Computed values

Crystal  Space group  System  Functional  Result
Fe6Co5Pd  Pmmm  -  DFT-PBEsol  DOS within ~0.4 eV of E_F 0.998 states/eV per atom; spin polarization P close to the Fermi level -70.05 %; largest local magnetic moment (spin contribution) 2.758 Bohr magnetons
hexagonal Co6LuGe6  P6/mmm  -  DFT-PBEsol  DOS within ~0.4 eV of E_F 0.691 states/eV per atom
monoclinic Pt2GeSi  P2_1/c  with the lattice vectors of Ni2GeSi  DFT-r2SCAN  DOS within ~0.4 eV of E_F 0.207 states/eV per atom
trigonal B2Al4NAs5  P3m1  -  DFT-PBEsol  DOS within ~0.4 eV of E_F 0.130 states/eV per atom